Within DD-r2SCAN, $\mathrm{Ag_{Ga}}$ in zincblende gallium phosphide (F$\bar{4}$3m) (minimum-energy configuration at every charge state) (remark: not checked against measurements) is found to have a min eig(P$_{ij}$), elastic dipole tensor, q = -1, E$_F$ − E$_{VBM}$ = 0 (positive for expansion) of -2.5 eV, an intermediate principal value of the elastic dipole tensor (positive = expansive) for charge state -1, Fermi level at the VBM of 5.0 eV and a highest principal component of the elastic dipole tensor, P$_{max}$ (charge state -1, Fermi level at the valence band maximum, positive for expansion of the host) of 5.0 eV.

A nearest-neighbor $\mathrm{Al_{Zn}}$–$\mathrm{Ag_{Zn}}$ pair in wurtzite zinc oxide (P6$_3$mc) (minimum-energy configuration at every charge state) was studied in HSE (remark: not checked against measurements), where its min eig(P$_{ij}$), elastic dipole tensor, q = +1, E$_F$ − E$_{VBM}$ = 0 (positive for expansion) equals 0.0 eV, its intermediate principal value of the elastic dipole tensor (positive = expansive) for charge state +1, Fermi level at the VBM equals 4.0 eV and its highest principal component of the elastic dipole tensor, P$_{max}$ (charge state +1, Fermi level at the valence band maximum, positive for expansion of the host) equals 7.2 eV.

Within DD-r2SCAN, Sc on Hf's site next to Sc on Hf's site in HfO2 (Pca21) (in its lowest form at each charge) (remark: not checked against measurements) is found to have an algebraically smallest eigenvalue of P$_{ij}$, the elastic dipole tensor, in the 0 charge state (positive if the crystal expands) of -1.9 eV, an intermediate eigenvalue of the elastic dipole tensor in charge state 0 (positive for lattice expansion) of 7.1 eV and a highest principal component of the elastic dipole tensor, P$_{max}$ (charge state 0, positive for expansion of the host) of 11.1 eV.

Cl on C's site next to Sc on Si's site in 4H-SiC (P63mc) (in its lowest form at each charge) was studied in r²SCAN (remark: not checked against measurements), where its min eig(P$_{ij}$), elastic dipole tensor, q = +2, E$_F$ − E$_{VBM}$ = 0 (positive for expansion) equals 6.9 eV, its intermediate principal value of the elastic dipole tensor (positive = expansive) for charge state +2, Fermi level at the VBM equals 36.6 eV and its highest principal component of the elastic dipole tensor, P$_{max}$ (charge state +2, Fermi level at the valence band maximum, positive for expansion of the host) equals 36.6 eV.

A nearest-neighbor $\mathrm{Mg_{Al}}$–$\mathrm{Ca_{Al}}$ pair in α-alumina (R$\bar{3}$c) (minimum-energy configuration at every charge state) was studied in HSE (remark: the pair may not be bound; not checked against measurements), where its min eig(P$_{ij}$), elastic dipole tensor, q = -2, E$_F$ − E$_{VBM}$ = 0 (positive for expansion) equals 11.3 eV, its intermediate principal value of the elastic dipole tensor (positive = expansive) for charge state -2, Fermi level at the VBM equals 36.9 eV and its highest principal component of the elastic dipole tensor, P$_{max}$ (charge state -2, Fermi level at the valence band maximum, positive for expansion of the host) equals 38.8 eV.

Within r²SCAN, a nearest-neighbor $\mathrm{Mg_{Hf}}$–$\mathrm{La_{Hf}}$ pair in ordered Hf$_{0.5}$Zr$_{0.5}$O$_2$ (Pc) (ordered alloy, lowest-energy configuration for each charge state) (remark: not checked against measurements) is found to have a min eig(P$_{ij}$), elastic dipole tensor, q = -1, E$_F$ − E$_{VBM}$ = 0 (positive for expansion) of 3.9 eV, an intermediate principal value of the elastic dipole tensor (positive = expansive) for charge state -1, Fermi level at the VBM of 22.1 eV and a highest principal component of the elastic dipole tensor, P$_{max}$ (charge state -1, Fermi level at the valence band maximum, positive for expansion of the host) of 25.5 eV.

Within r²SCAN, a nearest-neighbor $\mathrm{In_{Sn}}$–$\mathrm{In_{Sn}}$ pair in rutile tin dioxide (P4$_2$/mnm) (minimum-energy configuration at every charge state) (remark: the pair may not be bound; not checked against measurements) is found to have a min eig(P$_{ij}$), elastic dipole tensor, q = -2, E$_F$ − E$_{VBM}$ = 0 (positive for expansion) of 12.1 eV, an intermediate principal value of the elastic dipole tensor (positive = expansive) for charge state -2, Fermi level at the VBM of 12.7 eV and a highest principal component of the elastic dipole tensor, P$_{max}$ (charge state -2, Fermi level at the valence band maximum, positive for expansion of the host) of 14.6 eV.

Within GGA-PBEsol, Zr on Ge's site next to a vacancy of Ge in rutile GeO2 (P42/mnm) (in the lowest form on its migration path) (remark: a rival form or path lies close; not checked against measurements) is found to have a min eig(P$_{ij}$), elastic dipole tensor, q = -4, E$_F$ − E$_{VBM}$ = 0 (positive for expansion) of 18.9 eV, an intermediate principal value of the elastic dipole tensor (positive = expansive) for charge state -4, Fermi level at the VBM of 29.9 eV and a highest principal component of the elastic dipole tensor, P$_{max}$ (charge state -4, Fermi level at the valence band maximum, positive for expansion of the host) of 33.3 eV.